First-principles data

Within DFT-PBEsol, Ti substituting for Mn (site 2 of 2) in CrMn3S6 (R-3) (1 in 9) is found to have a substitutional energy of -1.93 eV.